{"formula": "Cu2MnGeTe2S2", "sg": "C2, No. 5", "xc": "DFT-r2SCAN", "phonon cutoff frequency [cm^-1]": 336, "maximum longitudinal phonon frequency at the Gamma point [cm^-1]": 336, "arithmetic mean of the phonon frequencies [cm^-1]": 163, "equivalent Debye temperature for the first phonon frequency moment [K]": 313, "largest phonon DOS gap [cm^-1]": 28, "zero-point energy (ZPE) [meV atom⁻¹]": 30.4}